Computed values

## C₁₅H₁₃FO₂ in P-1
r2SCAN+rVV10 results
avg. Bader charge (C): 0.11 e
avg. Bader charge (H): 0.11 e
avg. Bader charge (O): -1.19 e
avg. Bader charge (F): -0.68 e

## Rb₂VSe₂S in C2/m
r2SCAN+rVV10 shifted to the HSE06 gap results
RI (long-wavelength limit): 2.15
electronic dielectric constant: 4.61
index of refraction at 589 nm: 2.36
static electronic birefringence: 0.320
Δn at 589 nm: 0.523
direct absorption onset at α = 1 μm⁻¹: 2.17 eV

## YSn₃S₆ in P2₁/m
r²SCAN results
shear elastic modulus: 15.0 GPa
Young's modulus: 39.1 GPa
Poisson's ratio: 0.31
density: 4.35 g/cm^3
modulus of hydrostatic compression: 27.0 GPa
universal elastic anisotropy index: 7.2

## Ni₂Mn₃Cr(PO₄)₆ in P1
r2SCAN+U results
average Bader volume per Ni atom: 10.2 Å3
average Bader volume per Mn atom: 6.9 Å3
average Bader volume per Cr atom: 7.5 Å3
average Bader volume per P atom: 2.8 Å3
average Bader volume per O atom: 14.5 Å3

## CoRu₄Ir in Amm2
r²SCAN results
bulk modulus B: 315 GPa

## CaFeO₂I in C2/m
r2SCAN+U results
cell volume per atom: 21.2 Å³ per atom

## PdSnAs in P2₁/c
r²SCAN results
calculated band gap with SOC: 0.00 eV

## Ba₅Si in C2/m
r²SCAN results
free-carrier plasma frequency: 1.14 eV
root-mean-square Fermi velocity: 2.18 ×10⁵ m/s
product of electrical resistivity ρ and carrier mean free path λ: 89.5 ×10⁻¹⁶ Ω m²
minimum unscreened plasma frequency: 0.94 eV
ω_p,max: 1.29 eV
resistivity scaling figure of merit ρλ for the best axis: 72.2 ×10⁻¹⁶ Ω m²